DFT results

the reaction C2H6* → C2H5* + H* on Cu(111) by RPBE//rev-vdW-DF2 (remark: the reactant is unbound in this method, so this means little) -> Ea from the adsorbed reactant 1.77 eV
the reaction MoO2I* → MoO2* + I* on Si-terminated Mo3Si(110) by RPBE//rev-vdW-DF2 (remark: the saddle is mainly another motion than the bond's breaking) -> Ea from the adsorbed reactant 0.39 eV
*CH₃N(C)CH₂CNCH₂ → *CH₃N(C)CH₂CNCH + *H over Co(0001) by optB88-vdW//rev-vdW-DF2 (remark: the same calculation in rev-vdW-DF2 missed its lab check) -> Ea from the adsorbed reactant 0.66 eV
*SiCl(CH₃)₂ → *Si(CH₃)₂ + *Cl over Ru(0001) by r2SCAN+rVV10//rev-vdW-DF2 (remark: the same calculation in rev-vdW-DF2 missed its lab check) -> Ea from the adsorbed reactant 0.00 eV
the reaction Ta(CH3)2Cl2* → Ta(CH3)2Cl* + Cl* on N-terminated ε-TaN(10-11) by optB88-vdW//rev-vdW-DF2 (remark: the same calculation in rev-vdW-DF2 missed its lab check) -> Ea from the adsorbed reactant 0.04 eV
the reaction CH3F* → CH3* + F* on Mo(110) by optB88-vdW//rev-vdW-DF2 (remark: the same calculation in rev-vdW-DF2 missed its lab check) -> Ea from the adsorbed reactant 0.65 eV, transition-state energy relative to the gas-phase reactant 0.27 eV
*NHN → *NH + *N over Ni(111) by r2SCAN+rVV10//rev-vdW-DF2 (remark: the same calculation in rev-vdW-DF2 missed its lab check) -> Ea from the adsorbed reactant 0.51 eV
CH₃C(CH)O(a) → CH₃C(C)O(a) + H(a) on the Al-terminated (100) face of RuAl by r2SCAN+rVV10//rev-vdW-DF2 (remark: the same calculation in rev-vdW-DF2 missed its lab check; a much lower path may exist) -> Ea from the adsorbed reactant 1.35 eV
acac loss from adsorbed Rh(C₂H₄)₂(acac), giving Rh(C₂H₄)₂* + acac*, on Rh(211), acac: acetylacetonate by RPBE//rev-vdW-DF2 -> Ea from the adsorbed reactant 0.17 eV, transition-state energy relative to the gas-phase reactant 0.13 eV
H₂O* dissociation to OH* + H* over the hexagonal MoSi₂(101̄1) surface with Si termination by r2SCAN+rVV10//rev-vdW-DF2 (remark: the same calculation in rev-vdW-DF2 missed its lab check) -> Ea from the adsorbed reactant 0.40 eV, transition-state energy relative to the gas-phase reactant -0.13 eV
reaction ScCl* → Sc* + Cl* on Al/Sc-terminated Al3Sc(111) precovered with 12.1 N per nm², lateral cell area: 1.16 nm² by optB88-vdW//rev-vdW-DF2 (remark: the same calculation in rev-vdW-DF2 missed its lab check on clean surfaces' barriers; the surface itself rearranges; the layer has a lower arrangement that the search missed; the barrier may be too high, as the path starts above the reactants' lowest state; the layer rearranges into a higher form than its reference, and a lower one may exist; may include a further rebuilding of the surface) -> Ea from the adsorbed reactant 1.38 eV
the reaction AlH(N(CH3)2)* → Al(N(CH3)2)* + H* on Al/Ni-terminated NiAl(110) by RPBE//rev-vdW-DF2 (remark: the top lies below the separated reactants or products) -> Ea from the adsorbed reactant -0.04 eV